First-principles data

Task: estimate the LAK with a full core hole on r2SCAN geometries result for an O atom (neighbours Zn at 1.90 Å (which has 4 O), Zn at 1.90 Å (4 O), Zn at 2.00 Å (4 O), Zn at 2.05 Å (4 O)) in amorphous phase of In-Ga-Zn-O with 5:1:6 cation stoichiometry (pristine, quenched model 6, 1 eV broadening, energies calibrated against the measured ZnO peak) (remark: such values missed their lab check; a learned potential made the glass).
Answer: O K-edge absorption threshold (taken at a cross-section of 0.25 Mb) 532.04 eV, O K-edge XAS intensity-weighted average energy (IWAE, 528–548 eV) 538.63 eV, O K-edge XANES peak energy (peak 1 of 4) 534.0 eV, energy position of oxygen K-edge XANES peak 2 of 4 537.0 eV, O K-edge XANES peak position (peak 3 of 4) 543.5 eV and O K-edge XAS peak position (4th of 4 peaks) 545.5 eV

Task: estimate the B3LYP-D4/C-PCM result for the second transition state in the aqueous cleavage of the In-O bond of In(OH)2(H2O)-OGa(OH)2(H2O) (a cluster model of an oxide of In, Ga, Zn or Sn, such as IGZO or ITO) by H3PO4 (3 further explicit waters, etchant at 1 mol/L, a path on which the metal first binds the new group; at this point: In-O breaks).
Answer: distance between the central In and the leaving O 2.762 Å and absolute value of the imaginary frequency 83 1/cm

Task: estimate the r2SCAN+rVV10 result for the etch step (*N)2(*NH)SiF + H2O(g) → (*N)2SiF(OH)···*NH2 (H2O adding across the Si-N back bond (to *NH)) on amorphous Si$_{3}$N$_{4}$ surface with 4.3 F/nm² and 4.3 NH/nm² (initial d(Si–F) = 1.59 Å and d(Si–N) = 1.69, 1.80, 1.84 Å at the reacting Si, cell area 1.16 nm²) (remark: this method missed its lab check on barriers; its edge-sharing tetrahedra may be unusually reactive; one patch of a glass that a learned potential made; one site of one small amorphous model; other bonds change too; the surface is metastable, as it has a lower form).
Answer: reverse barrier 3.85 eV

Task: estimate the PBEsol + Landauer transport result for Mn at the Σ11 (113)[1-10] symmetric tilt grain boundary in bcc Mo (substituting for Mo, 1.01 solute atoms per nm²) (remark: the same calculation in r2SCAN missed its lab check on pure metals' clean boundaries; what a magnetic solute adds depends strongly on the functional; the functionals differ on the solute's moment; may not be converged; its magnetic state is unsure).
Answer: spin-up areal resistance 1.67 fΩ m² and specific resistance of the spin-down channel 1.67 fΩ m²

Q: What does transition-state theory on RPBE with PBEsol's prefactor give for a lone In adatom at a square-microfaceted A step on Pt(111) (remark: the same calculation in r2SCAN+rVV10 missed its lab check on barriers)?
A: The step-down hop rate per path at 25 °C is 2.4e+10 s⁻¹ and the step-down hop rate per path at 100 °C is 5.5e+10 s⁻¹.

Task: estimate the RPBE//rev-vdW-DF2 result for the reaction Rh(C2H4)2(acac)* + O* → Rh(C2H4)2* + CH3C(O)2CHC(CH3)O* on Rh(111) precovered with 7.6 O per nm² (1.57 nm² cell, acac: acetylacetonate) (remark: the layer has a lower arrangement that the search missed; the barrier may be too high, as the path starts above the reactants' lowest state; the layer rearranges into a higher form than its reference, and a lower one may exist; the search may have missed a lower arrangement of the layer; the barrier may be too low, as DFT didn't follow the whole path; DFT didn't follow the whole path).
Answer: activation energy E$_{a}$ (reference: reactants adsorbed separately) 2.87 eV

Q: What does HSE06 give for an O vacancy with one H 3.2 Å away (charge 0; as H on metal; the missing O was bonded to 3 In and 1 Ga; the metals nearest to the vacant site are In at 1.9 Å, Zn at 2.1 Å, In at 2.3 Å, Ga at 3.0 Å and Ga at 3.5 Å) in low-density non-crystalline InGaZnO$_{4}$ (mass density 5.53 g/cm³) (remark: not checked against measurements; a learned potential made the glass)?
A: The energy relative to the average of the two neighboring charge states (positive if this form is never stable) is 1.40 eV.

Task: estimate the HSE06-D3(BJ)//r2SCAN+rVV10 result for the reaction Hf* + Cl* + CF3COOH(g) → Hf(CF3COO)* + HCl(g) at a top Hf atom (originally bonded to 4 O and 3 Cl) on chlorinated m-HfO$_{2}$(-111) with 9.2 Cl/nm² (cell area 1.31 nm²) (remark: not checked against measurements; includes the strain of a crowded layer; may include a rearrangement of the surface).
Answer: reaction energy for uptake of the ligand -0.50 eV

Task: estimate the r2SCAN result for Pt on Ru's site in amorphous Ru37Ta37N26 (mean over sites) (remark: not checked against measurements; a learned potential made the glass; only 2 sites gave a value; sites were chosen for an easy hop of the host's atom).
Answer: vacancy-mediated migration barrier into an adjacent Ru vacancy 1.09 eV

Q: What does r2SCAN give for an O atom (bonded to 1 In and 2 Ga; 1.92 Å from the defect) at an O vacancy (charge +2; the missing O was bonded to 2 In and 1 Ga; nearest metals Ga at 2.0 Å, In at 2.3 Å, In at 2.6 Å, Ga at 2.9 Å and Ga at 3.7 Å) in amorphous In-Ga-O with In:Ga = 2:1 (remark: such values missed their lab check; a learned potential made the glass)?
A: The ¹⁷O QCC (C_Q) is 5.82 MHz and the quadrupolar asymmetry parameter η$_{Q}$ is 0.44.

Task: estimate the DD-r2SCAN result for a $\mathrm{F_{O}}$-$\mathrm{Zr_{Al}}$ pair in alpha-Al$_{2}$O$_{3}$ (R-3c) (lowest formation energy configuration for each q) (remark: the supercell may bias an open shell's anisotropy; not checked against measurements).
Answer: dΔE_f/dε for (001) in-plane biaxial strain (positive in tension), q = -1, ε$_{F}$ = 0 at the VBM -592 meV/%, lowest slope of formation energy vs. tensile strain among defect orientations, uniaxial stress along [100], charge -1, Fermi level at the valence band maximum -256 meV/% and max ∂E$_{form}$/∂ε for [100] uniaxial stress, tension positive, maximum taken over orientations, charge state q = -1, ε$_{F}$ = VBM -130 meV/%

Task: estimate the HSE06 on r2SCAN geometries result for an O atom (bonded to 1 Ga and 2 Zn; 3.31 Å from the defect) at an O vacancy (charge +2; the missing O was bonded to 2 Ga and 1 Zn; nearest metals Zn at 2.6 Å, Ga at 2.9 Å, Ga at 3.0 Å, Zn at 3.1 Å and Zn at 3.2 Å) in amorphous phase of In-Ga-Zn-O with 1:1:2 cation stoichiometry (remark: such values missed their lab check; a learned potential made the glass; includes a lasting rearrangement of the glass).
Answer: ¹⁷O QCC (C_Q) 4.60 MHz

Q: What does r2SCAN give for diffusion of the pair of substitutional F and a vacancy on N sites along the (10-12) twin boundary in WC-type TaN (remark: not checked against measurements)?
A: The [1-210] migration barrier is 3.35 eV, the [10-1-1] migration barrier is 5.13 eV, the excess migration barrier over bulk for the easiest direction is -0.56 eV and the migration barrier in the easiest direction minus the bulk's, plus the segregation energy is -5.77 eV.

Task: estimate the r2SCAN result for an O atom (bonded to 3 In at 2.07 to 2.14 Å) in amorphous phase of In-Ga-Zn-O with 4:1:1 cation stoichiometry (pristine, quenched model 7) (remark: such values missed their lab check; a learned potential made the glass).
Answer: ¹⁷O QCC (C_Q) 4.12 MHz and quadrupolar asymmetry parameter η$_{Q}$ 0.68

Task: estimate the HISS result for a $\mathrm{Pt_{Zr}}$ center in monoclinic ZrO$_{2}$ (total magnetization (μB): 1 for q = -3, 0 for q = -4, metastable minimum for q = -4) (remark: one charge is never the lowest (negative U); it has rearranged away from the named sites).
Answer: ΔQ (-3/-4) 5.48 amu^½ Å and maximum atomic displacement between charge states -3 and -4 0.33 Å

Task: estimate the PBEsol at r2SCAN's lattice result for Ga on In's site next to Si on In's site in bixbyite In2O3 (Ia-3) (charge +1, C1 symmetry, local vibrational mode: the 3rd highest of 4 found about its light atoms) (remark: its lab check passed, but had no case like this).
Answer: harm. freq. 698 1/cm

Task: estimate the RPBE//r2SCAN+rVV10 result for the reaction O-Ti(NMe2)3* + H2O → O-Ti(NMe2)2(OH)* + HNMe2 (co-reactant's ligand exchange; following O-H* + Ti(NMe2)4 → O-Ti(NMe2)3* + HNMe2; the grafted Ti is bonded to two O and one OH of the surface) on OH-terminated amorphous Ta$_{2}$O$_{5}$ (4.7 OH/nm²) (surface supercell of 1.27 nm²) (remark: r2SCAN+rVV10 missed its lab check on barriers; a barrierless path may exist; a higher saddle may lie on the way; a lower path may exist; one patch of a glass that a learned potential made; other bonds change too).
Answer: E$_{a}$ from the adsorbed state -0.64 eV, energy of the transition state above the separated reactants -1.07 eV and E$_{a}$,rev (from adsorbed products) 0.27 eV

Task: estimate the HSE06 result for Co on Si's site in Si2N2O (Cmc21) (charge -2, spin 3/2, about C1 symmetry, nucleus: N with 2 Si at 1.64 to 1.65 Å and 1 Co at 1.95 Å, 1.95 Å from the atom with the most spin).
Answer: ¹⁴N isotropic hyperfine coupling constant 3.68 MHz, dipolar hyperfine coupling T of ¹⁴N (A∥ = A$_{iso}$ + 2T) 0.81 MHz, e²Qq/h (¹⁴N) 1.10 MHz, electric field gradient asymmetry parameter 0.86, integrated spin magnetization in the atom's Voronoi volume 0.053 electrons and PAW-sphere s spin population of the atom 0.004 electrons

Q: What does r2SCAN give for an In atom (with a share of the trapped electrons; neighbours O at 2.13, 2.24, 2.27 and 2.44 Å; nearest metal In at 2.94 Å; 1.9 Å from the defect) at an O vacancy holding one H (charge -1; as H on metal; the missing O was bonded to 2 In and 1 Ga; nearest metals In at 1.9 Å, In at 1.9 Å, Ga at 1.9 Å, In at 3.3 Å and Ga at 3.5 Å) in amorphous In-Ga-O with In:Ga = 1:2 (remark: a learned potential made the glass; metals trap two of the electrons, and in HSE06 such forms are almost never as stable as charge +1)?
A: The s-electron gain inside the atomic sphere vs. the same atom with no defect is 0.15.

Task: estimate the PW6B95-D3(BJ)//ωB97X-D3(BJ) result for the gas-phase ligand exchange HfF4 + SnCl4 → HfClF3 + SnCl3F (remark: not checked against measurements).
Answer: H(TS) − ΣH(isolated starting reactants) at 298 K for step 1 of 2 on the singlet path -10.0 kJ/mol

Task: estimate the r2SCAN+rVV10 result for HfO$_{2}$ (polar orthorhombic, No. 29) doped with Mg and Nb on 3.12% and 6.25% of the cation sites respectively (σ = 0, single SQS configuration, Hf$_{29}$Nb$_{2}$MgO$_{64}$) (remark: not checked against measurements).
Answer: a-axis lattice constant 5.225 Å, b 5.004 Å and lattice parameter c 5.035 Å

Task: estimate the HISS result for a near-interface Si dangling bond with three O back-bonds at SiO$_{2}$/Si(001) (3.1 Å into the amorphous SiO2 from interface 1, total charge 0, reaction: Si-H → bare Si + H on a nearby anion) (remark: one path at one site in one model; the same calculation in HSE06 missed its lab check).
Answer: E$_{a}$ (forward) 3.87 eV, reverse barrier 1.21 eV and reaction energy 2.67 eV

Task: estimate the HSE06 on r2SCAN geometries result for 1.4×10²¹ cm⁻³ Cd-doped GaAlAs$_{2}$ (P-4m2 host, Ga-site dopant fraction 12.5%) (ordered-alloy model without spin-orbit coupling, periodic arrangement of neutral dopant atoms, undoped bulk r2SCAN cell dimensions) (remark: this method missed its lab check).
Answer: conductivity effective mass along c for the undoped host with rigid bands at the same hole concentration 0.493 m_e and optical (conductivity) effective mass of holes normal to the c axis (undoped host, RBA, same carrier density) 0.495 m_e

Q: What does HSE06 give for a $\mathrm{Mn_{Ga}}$ center in monoclinic Ga$_{2}$O$_{3}$ (charge -1, spin 5/2, on the Ga site with 6 O at a mean 2.00 Å, about Cs symmetry, nucleus: O with 2 Ga at 1.80 Å and 1 Mn at 2.06 Å, 2.06 Å from the atom with the most spin)?
A: The l = 1 component of the spin population in the atom's PAW sphere is 0.019 electrons.

Q: What does BEEF-vdW on rescaled rev-vdW-DF2 geometries give for the surface-bound Si atom on the Al-terminated NiAl(100) slab (Si coverage 1.5 atoms/nm², lowest-energy site) (remark: the same calculation in rev-vdW-DF2 missed its lab check on pure metals; the clean slab may be magnetic)?
A: The E$_{ads}$(Si) with μ_Si from bulk Si, negative if exothermic is -0.88 eV.

Task: estimate the r2SCAN result for (111) cleavage with S replacing Cu atoms at the fracture plane in Cu (Fm-3m) (6.03 S atoms/nm² (1 per 3 primitive surface cells), charge-neutral supercell, cleaved between atomic layers 2.06 Å apart) (remark: not checked against measurements).
Answer: change in unrelaxed cleavage energy per S atom with respect to the pristine crystal -1.46 eV, peak tensile stress in unrelaxed cleavage 11.8 GPa and relative shift of the maximum traction from the pure-crystal value -46.4 %

Task: estimate the r2SCAN+rVV10 result for Co replacing Al at the coincidence-site interface joining the (111) face of Al$_{3}$Sc to a graphene bilayer (most favourable site, one solute atom every 0.87 nm², surface cells coinciding 3:16, rotation angle 30°, graphene strained 1.8%/1.8%) (remark: an idealized interface, with no sites tried inside the graphene).
Answer: distance between the cobalt solute and its closest aluminum neighbor 2.77 Å, distance between the cobalt solute and its closest scandium neighbor 2.85 Å, Bader charge on the Co solute atom -0.97 e, Hirshfeld-partitioned magnetic moment of solute Co 1.65 Bohr magnetons and V$_{Voronoi}$ of the Co solute 16.1 Å^3

Q: What does PBEsol on rescaled r2SCAN geometries give for a freestanding 0.39 nm thick membrane with (010) surface orientation, made of AlCu$_{3}$ (Pmmn) (with a the shorter of a and b, 3 atomic layers, both terminations Al/Cu)?
A: The N(E$_{F}$) is 0.395 states/(eV atom).

Task: estimate the HSE06 result for a silicon vacancy (V_Si) in the vicinity of the Si(001)-Si$_{3}$N$_{4}$ interface (1.2 Å into the Si from interface 1, at a site bonded to 2 N + 2 Si, Fermi level at the VBM of Si, against Si) (remark: one site in one model; the defect moves or rebonds away from this site; includes a wider rearrangement of the stack; its rebonding leaves an atom further out short of a bond; not checked against measurements).
Answer: formation energy (q = 0) 1.74 eV, formation energy (q = -1) 2.73 eV and formation energy (q = -2) 4.30 eV

Q: What does CCSD(T)//ωB97X-D3(BJ) give for the gas-phase dissociative ionization e⁻ + Ti(iPr)Cl3 → Ti(iPr)Cl2 + Cl⁺ + 2 e⁻ (remark: not checked against measurements; some of this molecule's thresholds have a large triples correction)?
A: The thermodynamic threshold (T = 0 K) is 17.33 eV.

Q: What does r2SCAN give for an O atom (bonded to 4 In; 3.62 Å from the defect) at interstitial H (charge -1; as a hydroxyl; nearest metals Ga at 2.7 Å, Zn at 2.7 Å, In at 2.8 Å, In at 3.0 Å and In at 3.2 Å) in amorphous phase of In-Ga-Zn-O with 10:1:1 cation stoichiometry (remark: not checked against measurements; a learned potential made the glass; it may ionize in a larger cell; metals trap two of the electrons, and in HSE06 such forms are almost never as stable as charge +1; includes a lasting rearrangement of the glass; without the cell's charged background, about 0.2 eV higher per unit of positive charge; with the core hole its sign may differ)?
A: The O 1s XPS binding energy shift (initial-state approximation) referenced to the mean of all O sites in the defect-free film is 0.20 eV and the initial-state O 1s core-level shift (CLS) from the same atom's binding energy in the pristine structure is 0.45 eV.

Task: estimate the HSE06 + one-dimensional multiphonon theory result for a $\mathrm{Au_{Si}}$ center in 3C-SiC (net magnetization 2 μB (q = +1), 3 μB (q = 0)) (remark: from an extrapolated curve; such values missed their lab check badly, and real capture can be far faster).
Answer: direct MPE hole capture cross section at 300 K (initial charge 0) 3.6e-16 cm², direct MPE hole capture cross section at 150 K (initial charge 0) 4.5e-16 cm², direct MPE hole capture cross section at 450 K (initial charge 0) 3.7e-16 cm², C$_{p}$ (300 K, direct multiphonon capture, defect charge q = 0 before capture) 3.2e-09 cm³/s and activation energy of the hole capture cross section near 300 K for charge state 0 0.00 eV